Calculated properties

LDA on r2SCAN+rVV10 geometries predicts that a substrate-free Hf<sub>0.5</sub>Zr<sub>0.5</sub>O<sub>2</sub> film 6 cation layers thick, cut parallel to the (-111) plane of the monoclinic P21/c crystal (Hf and Zr in alternate planes, 2×1 cell, bare, doped with 2 La for Hf and 1 O vacancy per 88 Å² cell, dopants in the second cation layer) (remark: not checked against measurements) has a reaction energy for La doping that consumes hexagonal La<sub>2</sub>O<sub>3</sub> and yields monoclinic HfO<sub>2</sub> of 0.719 eV per La and a change in vacuum-level discontinuity on dopant incorporation (surface near the dopants minus remote surface) of -0.15 eV. r2SCAN+rVV10 predicts that a C atom (bonded to 3 H and C; one of 3 alike) of intact adsorbed tBuOH on clean (111) surface of copper (coverage 1.14 × 10¹⁴ cm⁻²) has a distance from C to its nearest bonded H neighbour of 1.09 angstrom, a largest bond length d(C–H) of 1.10 angstrom, a d(C–C) of 1.52 angstrom and a vertical position with respect to the top non-H surface atom prior to adsorption of 3.3 angstrom. rev-vdW-DF2 predicts that chemisorbed H on stepped Rh(211) (weakest-bound of 11 H_ads per cell (15.5 nm⁻²), lowest-energy site, the rest coadsorbed) has a max. host atom displacement (combined effect of all H in the cell) of 0.10 angstrom and an energy cost of the host-lattice distortion caused by all H atoms in the cell together of 0.24 eV. HSE06 + one-dimensional multiphonon theory predicts that a pair made of Al substituting for Si and C substituting for Si in beta-Si<sub>3</sub>N<sub>4</sub> (overall spin moment 1 μB when the defect charge is -2, 0 μB when it is -3) (remark: the pair isn't bound at some charges; from an extrapolated curve; other routes probably dominate; such values missed their lab check badly, and real capture can be far faster) has a direct multiphonon-emission cross section for valence-band hole capture at 300 K, q = -3 of 3.3e-22 cm², a direct multiphonon-emission cross section for valence-band hole capture at 150 K, q = -3 of 4.1e-22 cm², a direct multiphonon-emission cross section for valence-band hole capture at 450 K, q = -3 of 6.2e-22 cm², a direct multiphonon rate coefficient for hole capture at T = 300 K into the defect with initial charge q = -3 of 3.8e-15 cm³/s and a thermal activation energy of σ<sub>p</sub> near 300 K, hole capture by the defect in charge state -3 of 0.02 eV. r²SCAN gives an In atom (bonded to 6 O at 2.09 to 2.48 Å) in amorphous indium zinc oxide with an atomic In:Zn ratio of 1:1 (defect-free, melt-quenched sample 7) (remark: such values missed their lab check, which had only other elements; a learned potential made the glass) a ¹¹⁵In quadrupolar coupling constant C_Q of 253 MHz and an electric field gradient asymmetry parameter of 0.64. PBEsol on r2SCAN geometries gives vanadium in an interstitial position in Ti<sub>5</sub>Si<sub>3</sub> (P6<sub>3</sub>/mcm) (remark: not checked against measurements) a solution energy of V relative to bulk V of 2.37 eV. DD-r2SCAN gives a pair made of N substituting for O and N substituting for O in HfSiO<sub>4</sub> (I4<sub>1</sub>/amd) (lowest-energy structure taken separately for each charge) (remark: the pair may not be bound; not checked against measurements) a minimum eigenvalue of the elastic dipole tensor P(q = -2), electron chemical potential at the VBM (positive for a defect that expands the host) of 8.4 eV, an intermediate principal value of the elastic dipole tensor (positive = expansive) for charge state -2, Fermi level at the VBM of 9.7 eV and a largest eigenvalue of the defect force-dipole tensor at charge -2, with the Fermi level at the valence band edge (positive when the defect expands the lattice) of 16.1 eV. r2SCAN+rVV10 predicts that the reaction O-H* + Ga(NMe2)3 → O-Ga(NMe2)2* + HNMe2 (first ligand exchange) on hydroxylated α-Al<sub>2</sub>O<sub>3</sub>(0001), with 15.3 bridging OH per nm² (in-plane supercell area of 1.37 nm²) (remark: charges from the smooth valence density) has a QTAIM charge on the reacting H atom at the transition state of 0.57 e, a QTAIM charge on the reacting Ga atom at the transition state of 1.78 e and a QTAIM charge on the reacting N atom at the transition state of -1.26 e. RPBE//r2SCAN+rVV10 gives the reaction O(surface) + F2(g) → 2 F(surface) + 1/2 O2(g) on fluorinated anatase TiO2(101), with 5.2 terminal F and 5.2 bridging F per nm², after replacing 3.4 O per nm² by 2 F each (1.16 nm² cell) (remark: not checked against measurements; a rebuilt layer, which a real surface needn't reach) an avg. reaction energy, zero to current coverage of -3.79 eV. r2SCAN-D4/SMD//B3LYP-D4 predicts that the aqueous cleavage of the Si-Si bond of SiH2-Si on an edge of a ten-atom cage cut from silicon and capped with H, as on a (100) face (a cluster model of silicon) by HF2⁻ (3 further explicit waters, etchant at 1 mol/L, associative path) (remark: this method missed its lab check; the change with temperature is unreliable; rough, as its top isn't a saddle; B3LYP-D4 and ωB97M-V disagree, so the saddle may be misplaced) has a base-10 logarithm of the per-bond Eyring rate in s⁻¹ at 80 °C and an etchant concentration of 1 mol L⁻¹ of -2.5. DD-RSH-CAM predicts that Bi substituting for Zn in Zn<sub>4</sub>SeS<sub>3</sub> (P-43m) (alloy with an ordered atomic arrangement) has an emission linewidth at 300 K for hole capture by the 0 charge state of 0.45 eV. rev-vdW-DF2 gives the Si<sub>3</sub>H<sub>8</sub>* → SiH<sub>3</sub>SiH<sub>2</sub>SiH<sub>2</sub>* + H* step on Si-terminated CoSi<sub>2</sub>(111) at a CO precoverage of 3.6 nm⁻² (in-plane cell area 1.12 nm²) (remark: not checked against measurements) a reaction energy with each species adsorbed separately of -0.62 eV.